{"formula": "titanium niobium oxide TiNbO4", "sg": "#65", "xc": "optB88-vdW+U", "N(E) within ~0.2 eV of EF [states/eV per atom]": 0.560}
{"formula": "NbMoSe2Te2", "sg": "#187", "case": "+2% biaxial strain in the (0001) plane", "xc": "rev-vdW-DF2", "N(E) within ~0.2 eV of EF [states/eV per atom]": 0.567, "⟨σ∥⟩ (tension positive) [GPa]": 3.092}
{"formula": "vanadium tin platinum selenide VSnPtSe6", "sg": "#156", "case": "+1.5% uniaxial strain along [11-20], other dimensions held", "xc": "LDA", "N(E) within ~0.2 eV of EF [states/eV per atom]": 0.395, "near-EF spin polarization [%]": 72.47, "highest spin moment of any atom [Bohr magnetons]": 1.568}
{"formula": "MnCoNi2", "sg": "F-43m", "xc": "LDA", "N(E) within ~0.2 eV of EF [states/eV per atom]": 1.829, "average Fermi velocity [10⁵ m/s]": 1.363, "near-EF spin polarization [%]": -36.89, "highest spin moment of any atom [Bohr magnetons]": 2.866}